First-principles data

- B4CO4, (110) thin film, slab thickness of about 12 Å, indexed in the ordered cell, O atoms nearest the surface replaced with Se: HISS theoretical E_gap 3.05 eV
- Rb2TcCl2I4 in C2/m, (110) surface, 12.2 Å film: r²SCAN+SOC theoretical E_gap 0.00 eV
- HfPt8(100) surface in I4/mmm, no. 139, 12.6 Å thick layer: HSE06 theoretical E_gap 0.00 eV
- Ag3LaGa2O6 in C2/m, no. 12: revM11 theoretical E_gap 7.95 eV
- Zr2Pt2GeSi in R3m, no. 160: HSE06 theoretical E_gap 1.67 eV
- La5Ga2 in C2/c, (100) surface, 8.0 Å film: HSE06 theoretical E_gap 0.00 eV
- Co2PtTe6(11-20) surface in P-31m, no. 162, 6.7 Å thick layer: r2SCAN theoretical E_gap 0.00 eV
- Ca4GeS5(100) surface in I4, no. 79, 17.7 Å thick layer: HLE16 theoretical E_gap 3.06 eV
- Sc4N2Se3(010) surface in C2/m, no. 12, 3.7 Å thick layer: HSEsol theoretical E_gap 3.57 eV
- Mg3Ge2 in P4/mbm, no. 127: HSE06 theoretical E_gap 0.00 eV
- TaNbGe(001) surface in Pnma, no. 62, 8.4 Å thick layer: HSE06 theoretical E_gap 0.00 eV
- MgYSc4(110) surface in P4/mmm, no. 123, 9.4 Å thick layer: PBEsol theoretical E_gap 0.00 eV